DFT results

ligand-transfer intermediate in the gas-phase reaction TaF5 + AlI3 → TaF4I + AlFI2, singlet, with both the old and the new bonds
functional: ωB97X-D3(BJ)
Ta-F distance (bond that the reaction breaks): 2.09 Å
Ta-F Mayer bond order (bond that the reaction breaks): 0.45
Al-I distance (bond that the reaction breaks): 2.60 Å
Al-I Mayer bond order (bond that the reaction breaks): 0.69
Ta-I distance (bond that the reaction forms): 2.86 Å
Ta-I Mayer bond order (bond that the reaction forms): 0.66

gas-phase reaction between TaF5 and CH3 yielding TaF4 and CH3F by abstraction
functional: ωB97X-D3(BJ)
Ta-F distance (reacting bond in the first reactant): 1.85 Å
Ta-F Mayer bond order (reacting bond in the first reactant): 1.07
Hirshfeld charge on the Ta in the first reactant: 1.04 e

gas-phase conversion of TaF5 to Ta(SiHCl2)F4 via silylation by SiH2Cl2 with release of HF
functional: ωB97X-D3(BJ)
Ta-F distance (reacting bond in the first reactant): 1.85 Å
Ta-F Mayer bond order (reacting bond in the first reactant): 1.07
Hirshfeld charge on the Ta in the first reactant: 1.04 e
H-Si distance (reacting bond in the second reactant): 1.47 Å
H-Si Mayer bond order (reacting bond in the second reactant): 0.94

transition state of the gas-phase ligand metathesis of TaF5 with Al(CH3)3 yielding Ta(CH3)F4 and Al(CH3)2F, singlet path, step 2 of 2
functional: ωB97X-D3(BJ)
Ta-F distance (bond that the reaction breaks): 2.20 Å
Ta-F Mayer bond order (bond that the reaction breaks): 0.33
Al-C distance (bond that the reaction breaks): 2.89 Å
Al-C Mayer bond order (bond that the reaction breaks): 0.09
Ta-C distance (bond that the reaction forms): 2.20 Å
Ta-C Mayer bond order (bond that the reaction forms): 1.00

the transition state of the gas-phase protolysis TaF5 + N2H4 → Ta(NH2NH)F4 + HF, singlet path
functional: ωB97X-D3(BJ)
Ta-F distance (breaking bond): 2.21 Å
Ta-F Mayer bond order (breaking bond): 0.42
H-N distance (breaking bond): 1.31 Å
H-N Mayer bond order (breaking bond): 0.38
Ta-N distance (forming bond): 2.17 Å
Ta-N Mayer bond order (forming bond): 1.12